Simulation summary

[Stillinger-Weber (force field)] trigonal HgCd5S6 [P3m1], at the lattice parameters of Cd5HgSe6: lowest Γ-point phonon frequency excluding acoustic modes (imaginary reported as negative) = 37.33 1/cm